Computed values

fluorinated α-Al2O3(0001), with 15.3 F per nm², reaction Al(hfac)2* + F* + Hhfac(g) → Al(hfac)3* + HF(g) at a top Al atom (originally bonded to 3 O and 3 F), 1.37 nm² cell by ωB97M-V//r2SCAN+rVV10 (remark: not checked against measurements) → reaction energy of the ligand's uptake 0.16 eV